DFT results

PBE+D3(BJ) predicts that 2H-WSSe has a softest optical mode frequency at q = 0 (negative if unstable) of 28.01 1/cm, an orientationally averaged electronic relative permittivity εr,∞ of 12.45 and a mean long-wavelength refractive index of 3.529.

SevenNet-l3i5 (machine-learned potential) gives C5 Nb1 Si5 Sn1 (Pm, monoclinic) a softest optical mode frequency at q = 0 (negative if unstable) of 57.14 1/cm.

LDA gives Al4 N3 P1 (P-43m, cubic) a softest optical mode frequency at q = 0 (negative if unstable) of 241.8 1/cm.

SevenNet-l3i5 (machine-learned potential) gives B2 TiRu (Pm-3m) (-1.6% biaxial strain in the (110) plane) a softest optical mode frequency at q = 0 (negative if unstable) of 140.4 1/cm.